Calculated properties

With PBEsol ΔSCF on r²SCAN+rVV10 geometries, we obtain for a surface Ir atom (bonded to 9 Ir, and to C of the adsorbate; 1.2 Å below the adsorbate-free surface's top heavy atom) beside intact adsorbed benzene on 0.25 ML O(fcc)/Ir(111)-(2×2) (surface coverage 0.98 nm⁻²) (remark: its lab check passed, but had no case like this; a bond of the surface opens) an Ir 4f7/2 BE (vs. EF, one-point calibration to experiment) of 60.39 eV and an Ir 4f7/2 relative binding energy (substrate line set to zero) of -0.42 eV.